DFT results

Mg4ZnTe5 in R-3m was studied in r²SCAN+rVV10 (remark: doubtful: it includes the strain energy of another functional's geometry), where its ΔHf equals -0.82 eV atom⁻¹.
Within PBEsol, SnGe2SeTe2 in P-3m1 is found to have a ΔHf of -0.19 eV atom⁻¹.
SnAs2Se2Te2 in I-4m2 was studied in r2SCAN, where its ΔHf equals 0.06 eV atom⁻¹.
Sn3Te4 in P21/c was studied in r2SCAN (remark: doubtful: it includes the strain energy of another functional's geometry), where its ΔHf equals -0.15 eV atom⁻¹.